Computed values

amorphous oxide of Ga and Zn in the atomic ratio 5:1, Ga atom (with a share of the trapped electrons; neighbours O at 1.90, 1.93 and 1.94 Å; nearest metal Ga at 2.63 Å; 1.68 Å from the defect) at an O vacancy (charge 0; the missing O was bonded to 3 Ga; nearest metals Ga at 1.6 Å, Ga at 1.7 Å, Ga at 2.3 Å, Ga at 3.2 Å and Ga at 3.3 Å) / HSE06 ΔSCF on r2SCAN geometries (remark: not checked against measurements; a learned potential made the glass; includes a lasting rearrangement of the glass) / ΔBE(Ga 2p) relative to the Ga mean in the defect-free film -0.30 eV